{"compound": "intermetallic BaPtZn", "space_group": "P-6m2, hexagonal", "method": "HSEsol+SOC", "density of states within about 0.2 eV of the Fermi level [states/eV per atom]": 0.314, "mean Fermi velocity [10⁵ m/s]": 6.476}